DFT results

r²SCAN run on GaAlNP in R3m finished: density of states within about 0.2 eV of the Fermi energy = 0.126 states/eV per atom
WC run on CuAl(112̄0) surface in R3̄m, 4.1-Å-thick slab finished: density of states within about 0.2 eV of the Fermi energy = 0.615 states/eV per atom
r²SCAN run on InC(0001) surface in P6₃/mmc, 5.0-Å-thick slab finished: density of states within about 0.2 eV of the Fermi energy = 0.631 states/eV per atom
PBE run on VAlBi in P3₁12 finished: density of states within about 0.2 eV of the Fermi energy = 0.608 states/eV per atom, spin polarisation near the Fermi level = 28.53 %, largest on-site spin moment = 0.748 μ_B
PBEsol run on AuIn₂, slab cut parallel to the (110) plane, ≈9 Å thick, Au → Pt substitution at the outermost Au sites finished: density of states within about 0.2 eV of the Fermi energy = 0.460 states/eV per atom
PBE run on OsCoSb₄ in P2/m (remark: doubtful) finished: density of states within about 0.2 eV of the Fermi energy = 0.167 states/eV per atom
PBEsol run on AuAg in R-3m, (10-10) surface, 6.8 Å film finished: density of states within about 0.2 eV of the Fermi energy = 0.336 states/eV per atom
PBE run on hafnium mononitride(112̄0) surface in P6₃mc, 5.2-Å-thick slab finished: density of states within about 0.2 eV of the Fermi energy = 0.449 states/eV per atom
PBE run on L10 NiFe(110) surface, 7.1-Å-thick slab finished: density of states within about 0.2 eV of the Fermi energy = 1.086 states/eV per atom, largest on-site spin moment = 2.977 μ_B
BLYP run on Ta₂NbCN₂(010) surface in Amm2, 9.1-Å-thick slab finished: density of states within about 0.2 eV of the Fermi energy = 0.506 states/eV per atom
r²SCAN+rVV10 run on AuAgZn₂(110) surface in Fm3̄m, 6.6-Å-thick slab finished: density of states within about 0.2 eV of the Fermi energy = 0.342 states/eV per atom
PBE+SOC run on K, (001) film, about 8 Å thick, with Li for the outermost K (remark: doubtful) finished: density of states within about 0.2 eV of the Fermi energy = 0.930 states/eV per atom
PBE run on CoNiSi₂, slab cut parallel to the (010) plane, slab thickness of about 12 Å, indexed in the ordered cell, Co atoms nearest the surface replaced with Ru finished: density of states within about 0.2 eV of the Fermi energy = 0.381 states/eV per atom
PBEsol run on YSc(112̄0) surface in P6̄m2, 10.3-Å-thick slab finished: density of states within about 0.2 eV of the Fermi energy = 2.022 states/eV per atom
LDA run on TiCoNiSi₂ in I4̄m2 finished: density of states within about 0.2 eV of the Fermi energy = 0.761 states/eV per atom
PBE+D3(BJ) run on ordered Hf₀.₅Ti₀.₅SSe in Pm, 2D sheet, 2 monolayers (remark: doubtful) finished: density of states within about 0.2 eV of the Fermi energy = 0.093 states/eV per atom
PBE run on SrGa2H2 in P-3m1 finished: density of states within about 0.2 eV of the Fermi energy = 0.051 states/eV per atom
PBE run on Ga2GeTe in R3m finished: density of states within about 0.2 eV of the Fermi energy = 0.045 states/eV per atom
PBEsol run on tantalum phosphide(112̄0) surface in P6̄m2, 11.5-Å-thick slab finished: density of states within about 0.2 eV of the Fermi energy = 0.434 states/eV per atom
r²SCAN+rVV10 run on Fe₃Ni₂, slab cut parallel to the (001) plane, t_film ≈ 13 Å, surface ∥ parent {100}_tet finished: density of states within about 0.2 eV of the Fermi energy = 0.748 states/eV per atom, spin polarisation near the Fermi level = -59.31 %, largest on-site spin moment = 2.881 μ_B
PBE run on WMo in Cmmm finished: density of states within about 0.2 eV of the Fermi energy = 0.541 states/eV per atom, avg. Fermi velocity vF = 7.523 10⁵ m/s
LDA run on RuNiCu₃(110) surface in I4mm, 5.3-Å-thick slab finished: density of states within about 0.2 eV of the Fermi energy = 1.241 states/eV per atom
PBE run on HfSTe in P3m1 finished: density of states within about 0.2 eV of the Fermi energy = 0.215 states/eV per atom, avg. Fermi velocity vF = 3.769 10⁵ m/s
LDA (VWN) run on rock-salt titanium monocarbide finished: density of states within about 0.2 eV of the Fermi energy = 0.155 states/eV per atom, avg. Fermi velocity vF = 5.506 10⁵ m/s
r²SCAN run on RhCuAl₄ in I422 (remark: doubtful) finished: density of states within about 0.2 eV of the Fermi energy = 0.350 states/eV per atom
optB88-vdW run on 3R-Nb₂CS₂, 2D sheet, 2 monolayers finished: density of states within about 0.2 eV of the Fermi energy = 0.331 states/eV per atom
LDA run on TaNbB2 in Amm2, (010) surface, 9.8 Å film finished: density of states within about 0.2 eV of the Fermi energy = 0.502 states/eV per atom
PBEsol run on HfTiN(100) surface in Pmn2₁, 6.2-Å-thick slab finished: density of states within about 0.2 eV of the Fermi energy = 0.985 states/eV per atom
PBEsol run on IrPtSi₂ in P2₁/m finished: density of states within about 0.2 eV of the Fermi energy = 0.131 states/eV per atom
LDA run on CoGa₃(100) surface in P4₂/mnm, 15.7-Å-thick slab finished: density of states within about 0.2 eV of the Fermi energy = 0.520 states/eV per atom
PBE run on Ta₂WSi₆(001) surface in C222, 13.1-Å-thick slab finished: density of states within about 0.2 eV of the Fermi energy = 0.593 states/eV per atom
PBEsol run on ordered NiGe₀.₅Si₀.₅ in Pmc2₁ finished: density of states within about 0.2 eV of the Fermi energy = 0.278 states/eV per atom